We ran GGA-PBEsol on hexagonal WC (P-6m2) (at 2.5 GPa) and found that its volumetric change is -0.603 %.
When Ti2CGe MAX phase (pressure: 6 GPa) is calculated with GGA-PBEsol, the volumetric change is -3.278 %.
We ran GGA-PBEsol on hexagonal LiO (P63/mmc) (pressure: 4.5 GPa) and found that its volumetric change is -5.087 %.
When CaZn2P2 (P-3m1) (pressure: 20 GPa) is calculated with GGA-PBEsol, the volumetric change is -16.68 %.
We ran PBE+D3(BJ) on 2H-SnS2 (P-3m1) (pressure: 0.5 GPa) and found that its volumetric change is -1.646 %.
When MgMoN2 (P63/mmc) (pressure: 12 GPa) is calculated with GGA-PBEsol, the volumetric change is -4.092 %.
We ran r²SCAN on calcite (CaCO3) (pressure: 10 GPa) and found that its volumetric change is -9.703 %.
When hexagonal close-packed Lu (pressure: 1 GPa) is calculated with GGA-PBEsol, the volumetric change is -1.887 %.
We ran GGA-PBEsol on wurtzite BeO (P63mc) (pressure: 3 GPa) and found that its volumetric change is -1.336 %.
When nitratine (NaNO3) (R-3c) (pressure: 7.5 GPa) is calculated with r²SCAN, the volumetric change is -13.94 %.
When ordered Ga0.5Al0.5N (P4/mmm) (pressure: 20 GPa) is calculated with GGA-PBEsol, the volumetric change is -6.707 %.
We ran GGA-PBEsol on akimotoite (MgSiO3) (pressure: 6 GPa) and found that its volumetric change is -2.777 %.
When O3-NaScO2 (pressure: 8 GPa) is calculated with GGA-PBEsol, the volumetric change is -6.222 %.
We ran GGA-PBEsol on w-BN (pressure: 5 GPa) and found that its volumetric change is -1.260 %.
We ran r²SCAN on RbN3 (P4/mmm) (at 12 GPa) and found that its volumetric change is -24.83 %.
We ran GGA-PBEsol on magnesite (MgCO3) (pressure: 6 GPa) and found that its volumetric change is -4.775 %.
When wurtzite GaN (P63mc) (at 4 GPa) is calculated with GGA-PBEsol, the volumetric change is -2.003 %.
When CaCN2 (R-3m) (pressure: 6 GPa) is calculated with GGA-PBEsol, the volumetric change is -7.137 %.
When hcp Zn (P63/mmc) (pressure: 4 GPa) is calculated with GGA-PBEsol, the volumetric change is -4.562 %.
We ran GGA-PBEsol on iodargyrite (AgI) (pressure: 4 GPa) and found that its volumetric change is -8.788 %.
We ran GGA-PBEsol on 2H-SiC (pressure: 2 GPa) and found that its volumetric change is -0.877 %.
We ran GGA-PBEsol on AlB2-type ScB2 (pressure: 6 GPa) and found that its volumetric change is -2.815 %.
We ran GGA-PBEsol on D022 TiAl3 (pressure: 6 GPa) and found that its volumetric change is -4.761 %.
We ran GGA-PBEsol on delafossite CuAlO2 (R-3m) (at 16 GPa) and found that its volumetric change is -7.559 %.